Calculated properties

The Sb–vacancy pair in germanium (at the measured lattice, charge -2, spin 1/2, about Cs symmetry, nucleus: Sb with 3 Ge at 2.64 to 2.65 Å, part of the defect, 3.37 Å from the atom with the most spin) was studied in hybrid DFT (HSE06) (remark: probably depends on the cell's size; the isotropic part lacks core polarization), where its principal ¹²¹Sb hyperfine value (smallest in size) equals -33.6 MHz, its principal ¹²¹Sb hyperfine value (middle in size) equals -35.7 MHz and its principal ¹²¹Sb hyperfine value (largest in size) equals -37.2 MHz.